{"compound": "Ba3SiSe5", "space_group": "No. 140", "method": "HSE06", "computed lowest direct bandgap [eV]": 2.477, "reciprocal of the direction-averaged inverse hole effective mass [m_e]": 0.532, "measured": "Ba3SiSe5 (orthorhombic, Pnma): band gap = 2.58 eV"}
{"compound": "GaAlB2N4", "space_group": "R3m", "system": "+1% biaxial strain in the (0001) plane", "method": "HSE06", "computed lowest direct bandgap [eV]": 5.048}